DFT results

Compound; Case; Theory; Remark; In 3d5/2 binding energy (referenced to the Fermi level, calibrated to one measured line) [eV]
bare, unpassivated (100) TiN; "In atom (in C2H6In; bonded to 2 C, and to N and Ti of the surface) of the adsorbed product of the step InMe3 → InMe2* + Me*, 0.86 nm⁻² coverage"; r2SCAN ΔSCF on r2SCAN+rVV10 geometries; "its lab check passed, but had no case like this; its calibration, in a metal, may not carry over; the product may have lower forms"; 443.70